Within PBEsol, tantalum niobium carbide (Ta2NbC3) (space group Immm, no. 71) (under uniaxial strain of -3.6% in the [100] direction, other dimensions fixed) is found to have an average nearest-neighbour interatomic distance of 2.180 Å, a shortest Ta nearest-neighbour distance of 2.175 Å and a maximum first-shell bond length around tantalum of 2.223 Å.

Within r2SCAN, Sn2SbI (space group P-6m2) (remark: doubtful: differences from other cells or methods may come from unequal k-meshes, smearings or other settings) is found to have an elastic modulus C44 of 18.18 GPa.

GaAlAsSb (space group R3m) (+2% biaxial strain in the (0001) plane) was studied in PET-MAD-S 1.6+D3(BJ) (machine-learned potential), where its volume equals 26.2 A^3/atom.

Within MACE-MPA-0 (machine-learned potential), strontium ruthenium lead oxide (Sr2RuPbO6) (space group P4/mmm, no. 123) is found to have a volume of 14.3 A^3/atom.